DFT results

Within r²SCAN, Hf3VIr12 (space group P4/mmm) is found to have an EFG tensor eigenvalue Vzz for V of -0.34 ×10²¹ V/m², an electric field gradient asymmetry η at the vanadium nucleus of 0.00, a magnitude of e²qQ/h at the V site of 0.430 MHz and a maximum vanadium nuclear quadrupole resonance (NQR) frequency of 0.092 MHz. tetragonal MgAuGa₅ (space group P4/mmm, no. 123) was studied in r²SCAN, where its N(EF) with SOC equals 0.37 per eV per atom. Within r²SCAN, ScWMo (space group Imma) is found to have a color coordinate L* of 85, a redness (a*) of -3, a b* value of 3 and a C* value in CIELAB color space of 4. Within r2SCAN with spin–orbit coupling, cubic Cs₂TlGaF₆ (space group Fm3̄m, no. 225) is found to have a spin-splitting energy ΔE (VB) of 0.00 meV, a valence-band spin-splitting coefficient α of 0.00 eV Å, a spin splitting of the conduction band of 0.00 meV and a conduction-band spin-splitting constant α of 0.00 eV Å.